Calculated properties

Within PET-OMat-S (machine-learned potential), V2Se5 [P2/m, #10] (at 3 gigapascals) is found to have a H − H(I4/mmm) of -302.0 meV/atom.
Within r²SCAN, Ta2O5 [Pmmn, #59] (at 10 gigapascals) (remark: doubtful: it includes the strain energy of another functional's geometry) is found to have a H − H(I4/mmm) of -458.0 meV/atom.
Within GGA-PBEsol, high quartz (SiO2) (at 6 gigapascals) is found to have a H − H(I4/mmm) of -142.4 meV/atom.
Nb2S5 [P2/m, #10] (at 7.5 gigapascals) was studied in GGA-PBE (remark: doubtful: it includes the strain energy of another functional's geometry), where its H − H(I4/mmm) equals -479.8 meV/atom.